We ran HSEsol on Rb3KH4 in Cmmm (remark: doubtful) and found that its effective mass of electrons is 0.48 mₑ.
When ordered Mg0.625Hg0.375S in P3m1, No. 156 is calculated with EV93, the effective mass of electrons is 0.25 mₑ.
We ran PBEsol+U on VYS4 in I4_1/a, No. 88 and found that its effective mass of electrons is 2.17 mₑ.
When BaSnWO6 in P312 is calculated with LDA, the effective mass of electrons is 0.64 mₑ.
We ran TASK on KBSiS4 in I-4 and found that its effective mass of electrons is 1.06 mₑ.
When Fr5HF4 in I4/m, No. 87 is calculated with mBEEF, the effective mass of electrons is 0.63 mₑ.
When ordered Mg0.8Zn0.2Se in R-3m, No. 166 is calculated with AM05, the effective mass of electrons is 0.28 mₑ.
We ran PBEsol on LiAg3Ge2O6 in P21 (remark: doubtful: the gap is so narrow that the bands may be inverted) and found that its effective mass of electrons is 0.41 mₑ.
When K2In2As2O in C2/m is calculated with r2SCAN, the effective mass of electrons is 0.16 mₑ.
We ran rSCAN on Cs2H2SSe in Pm, No. 6 and found that its effective mass of electrons is 0.40 mₑ.
When MgHgO2 in R-3m is calculated with PBEsol, the effective mass of electrons is 0.41 mₑ.
We ran PBEsol on Tl2SeBr6 in I4/m, No. 87 and found that its effective mass of electrons is 0.46 mₑ.
When ordered Rb0.8Cs0.2H in R-3m, No. 166 is calculated with PBEsol (remark: doubtful), the effective mass of electrons is 0.50 mₑ.
We ran EV93 on Sr2AgO2Cl in R-3m and found that its effective mass of electrons is 0.81 mₑ.
When SrBaGe in F-43m, No. 216 is calculated with HSE12, the effective mass of electrons is 0.91 mₑ.
We ran PBEsol on CsAlH2 in Cmcm and found that its effective mass of electrons is 0.29 mₑ.
We ran HISS on Al2Si2S3O3 in P1, No. 1 (remark: doubtful) and found that its effective mass of electrons is 0.48 mₑ.
When Mg3BeTe3S in Cm, No. 8 is calculated with PBEsol (remark: doubtful), the effective mass of electrons is 0.21 mₑ.
When In2Ga2S3Te in Cm is calculated with SCAN+rVV10, the effective mass of electrons is 0.18 mₑ.
When NaPSe2 in R3m, No. 160 is calculated with WC (remark: doubtful: the gap is so narrow that the bands may be inverted), the effective mass of electrons is 0.14 mₑ.
We ran HSE06 on CaS2 in Cmcm, No. 63 and found that its effective mass of electrons is 0.40 mₑ.
We ran TASK on Sn2TiC3 in P6_3mc, No. 186 and found that its effective mass of electrons is 0.63 mₑ.
We ran HISS on ordered PbSe0.8Te0.2 in R-3m, No. 166 (remark: doubtful) and found that its effective mass of electrons is 0.15 mₑ.
When Zn2Mg2Se3Te in C2, No. 5 is calculated with HSE06, the effective mass of electrons is 0.17 mₑ.
We ran LDA on BaCaPd2O6 in Amm2 (remark: doubtful) and found that its effective mass of electrons is 1.38 mₑ.
We ran rVV10 on AuN2Te in P-1 and found that its effective mass of electrons is 0.79 mₑ.
When Al3GaGeSb2Te in Cm is calculated with r2SCAN, the effective mass of electrons is 0.16 mₑ.
We ran HSE06 on Al2GaAs2Sb in P3m1, No. 156 and found that its effective mass of electrons is 0.08 mₑ.
When NaRbTeCl6 in P312, No. 149 is calculated with PBEsol, the effective mass of electrons is 1.66 mₑ.
We ran r2SCAN on Ta2MgO6 in C2/m, No. 12 (remark: doubtful) and found that its effective mass of electrons is 1.64 mₑ.
We ran PBEsol on Rb4HI3 in Cmmm, No. 65 (remark: doubtful) and found that its effective mass of electrons is 0.88 mₑ.
We ran LDA on RbPSe3 in Immm, No. 71 (remark: doubtful) and found that its effective mass of electrons is 0.73 mₑ.